Computed values

- AgBiTe2 (R3m): GW (G0W0@HSE06) calculated band gap E$_g$ 0.86 eV [observed: AgBiTe2 (rocksalt (B1), Fm-3m): band gap 0.3 eV]
- MoCs$_2$F$_5$ (P4/mmm): evGW0@r2SCAN calculated band gap E$_g$ 5.26 eV